HgBe3S2Te2 (P3m1) / LDA (remark: doubtful: it relaxed to a cell whose proportions differ from the given one's by over 8%) / volume 20.1 Å3/atom
Hf5Cu (#123) / HSE06 (remark: without LO-TO splitting) / ω_max(Γ) 140 cm^-1